r²SCAN run on orthorhombic LaIrB (Cmce) finished: formation energy per atom = -0.75 eV/atom
r²SCAN run on rhombohedral Ti3NbN4 (R-3m) finished: formation energy per atom = -1.80 eV/atom
r²SCAN+rVV10 run on Ba2PdF6 (Cmce) finished: formation energy per atom = -3.31 eV/atom
r²SCAN+rVV10 run on trigonal CoGaTe3 (P-3m1) finished: formation energy per atom = -0.22 eV/atom
r²SCAN+U run on monoclinic Rb4PbTiO6 (C2/m) finished: formation energy per atom = -2.01 eV/atom
r²SCAN+U run on MoO3 (P2/c) finished: formation energy per atom = -1.90 eV/atom; vs experimental value: MoO3 (orthorhombic, Pnma): formation enthalpy = -745.17 kJ/mol (298.15 K, combustion calorimetry)
HSE run on hexagonal SrMg2N2 (P63/mmc) finished: formation energy per atom = -0.69 eV/atom
r²SCAN+rVV10 run on rhombohedral ScAlBr6 (R3) finished: formation energy per atom = -1.59 eV/atom